With rev-vdW-DF2, we obtain for TaMoS4 (No. 187) (at 0.5 GPa) a volume of 18 Å³ per atom.

Calculations on Cd2ZnSeTe2 (No. 44) (+3% biaxial strain in the (100) plane, other dimensions held) with HSE06@PBE yield a calculated band gap of 1.0 eV.

With PBE, we obtain for Ta2NbN3 (No. 174) (-2.25% biaxial strain in the (10-10) plane) a lattice constant c of 2.856 Å, a density of 12.24 g/cm³, a mean distance to the nearest neighbour of 2.072 Å, a shortest distance from N to its first shell of neighbours of 2.026 Å, a longest distance from N to its first shell of neighbours of 2.171 Å and a strain normal to the (10-10) plane of 1.689 %.

With PET-OMAD-S (machine-learned potential), we obtain for copper indium diselenide (No. 141) a formation energy of -0.2 eV per atom. In experiments on CuInSe2 (I-42d), the formation enthalpy is -200 kJ/mol.

Calculations on Rb2O6IBr (No. 8) (on the lattice of Cs2O6IBr) with HSE06@PBE yield a calculated smallest direct gap of 4.568 eV.

With SevenNet-0 (machine-learned potential), we obtain for NiMo (No. 187) (remark: doubtful: the cell is unstable against strain in DFT) a shear modulus (Hill average) of 18.92 GPa, a Young's modulus (Hill average) of 55.26 GPa, an elastic constant C11 of 249.8 GPa, an elastic constant C12 of 247.0 GPa, an elastic constant C13 of 185.3 GPa and an elastic constant C33 of 374.4 GPa.

With SevenNet-0+D3(BJ) (machine-learned potential), we obtain for LiLa4AgO8 (No. 65) a formation energy of -2.7 eV per atom.

With MACE-MPA-0 (machine-learned potential), we obtain for InCu7O4 (C2/m) a formation energy of -0.5 eV per atom.

Calculations on Zn4Te2SSe (No. 5) (Amm2 order) with mBJ yield a calculated band gap of 2.2 eV.

With LDA, we obtain for WMo3Se8 (Imm2) (remark: doubtful) a mean electron effective mass of 0.52 electron masses.

With r2SCAN+rVV10, we obtain for nickel bismuthide (No. 194) (on the lattice of NiSb) a calculated band gap of 0.0 eV. In the lab, unstrained NiBi (B8_1, P63/mmc) shows a band gap of 0 eV (a metal, no gap).

With r2SCAN, we obtain for YAl2Si2 (No. 164) (remark: doubtful: it includes the strain energy of another functional's geometry) a formation energy of -0.4 eV per atom.